DFT results

Compound, Symmetry, Functional, Result
Sb2Se4Te, "C2/m, No. 12", rev-vdW-DF2, density 5.115 g/cm³; β of the conventional cell 101.6 °; mean distance from Te to its 2 nearest neighbours 2.841 Å
B4NiPd7, "Cm, No. 8", r2SCAN, density 9.473 g/cm³; mean distance to the nearest neighbour 2.065 Å; lattice constant a 9.359 Å; lattice constant b 6.252 Å; lattice constant c 6.830 Å; β of the conventional cell 132.0 °